First-principles data

| Compound | Space group | observed | Method | Result |
|---|---|---|---|---|
| Al2O3 | C2/m | Al2O3 (α, R-3c): formation enthalpy = -1675.7 kJ/mol | r2SCAN+U | formation energy per atom -3.35 eV per atom |
| ThNi2Si | Cmcm | - | DFT (r2SCAN) | mass per unit volume 9.47 g/cm^3; decomposition energy (negative if stable) 91 meV/atom; energy of cohesion 5.61 eV per atom; total density of states (TDOS) at EF 0.67 per eV per atom |
| Cd2P3I | C2/c | - | DFT (r2SCAN) | magnetic moment per atom 0.00 μB/atom |
| Na2PtPb | P63/mmc | - | DFT (PBEsol) | mass per unit volume 8.11 g/cm^3; total density of states (TDOS) at EF 0.48 per eV per atom |